DFT results

| Crystal | Case | Theory | Remark | Spin-up specific resistance [fΩ m²] | Spin-down RA product [fΩ m²] |
|---|---|---|---|---|---|
| Co at the (10-13)[1-210] symmetric tilt grain boundary in hcp Ru | substituting for Ru, 1.5 solute atoms per nm² | LDA + Landauer transport | the same calculation in r2SCAN missed its lab check on pure metals' clean boundaries; the functionals differ widely on the added resistance; what a magnetic solute adds depends strongly on the functional; the functionals differ on the solute's moment; may not be converged; its magnetic state is unsure | 0.646 | 0.646 |
| Co at the Σ11 (113)[1-10] symmetric tilt grain boundary in fcc Rh | substitutional (Rh replaced), solute loading 1.19 atoms per nm² | LDA + Landauer transport | the same calculation in r2SCAN missed its lab check on pure metals' clean boundaries; what a magnetic solute adds depends strongly on the functional; may not be converged | 0.455 | 0.423 |
| Mn at the Σ11 (113)[1-10] symmetric tilt grain boundary in fcc Ir | substitutional (Ir replaced), solute loading 2.72 atoms per nm² | PBEsol + Landauer transport | the same calculation in r2SCAN missed its lab check on pure metals' clean boundaries; what a magnetic solute adds depends strongly on the functional; may not be converged | 0.647 | 0.815 |
| Mn at the Σ7 (111) twist grain boundary in fcc Cu | substitutional (Cu replaced), solute loading 2.58 atoms per nm² | LDA + Landauer transport | the same calculation in r2SCAN missed its lab check on pure metals' clean boundaries; the solute changed the boundary's structure; the functionals differ widely on the added resistance; what a magnetic solute adds depends strongly on the functional; may not be converged | 0.278 | 0.622 |
| Σ41 (540)[001] symmetric tilt grain boundary in CsCl-type RuAl | - | LDA + Landauer transport | the same calculation in r2SCAN missed its lab check on pure metals' clean boundaries; a lower structure may exist; may depend on the cell's size; its magnetic state is unsure | 1.08 | 1.08 |
| Σ3 (112)[1-10] symmetric tilt grain boundary of CsCl-structured NiAl with substitutional Co on Ni sites | 2.49 at/nm² of solute | r²SCAN + Landauer transport | this method missed its lab check on pure metals' clean boundaries; the solute hardly binds there; the solute's site lies off the boundary plane; what a magnetic solute adds depends strongly on the functional; the functionals differ on the solute's moment; may not be converged | 0.588 | 1.14 |
| Ti substituting for Al at the Σ5 (210)[001] symmetric tilt grain boundary in L12 Al3Sc | 0.89 solute atoms per nm² | r²SCAN + Landauer transport | this method missed its lab check on pure metals' clean boundaries; what a magnetic solute adds depends strongly on the functional; the functionals differ on the solute's moment; may not be converged | 3.87 | 3.76 |
| Mo-Mo contact between bcc (110) faces with interfacial O at 44.5 at/nm² | lower layer first, close-packed rows parallel | PBEsol + Landauer transport | the same calculation in r2SCAN missed its lab check on sharp joins of pure metals; an idealized interface; its magnetic state is unsure; a lower structure may exist | 12.6 | 12.6 |
| interface between two B20 CoSi(001) slabs with 28.6 interfacial O atoms per nm² | lower layer first, close-packed rows parallel | PBEsol + Landauer transport | the same calculation in r2SCAN missed its lab check on sharp joins of pure metals; an idealized interface; may not be converged; sensitive to the cell, as the crystal has few channels; tunneling, so only an order of magnitude; its magnetic state is unsure; a lower structure may exist | 3510 | 14200 |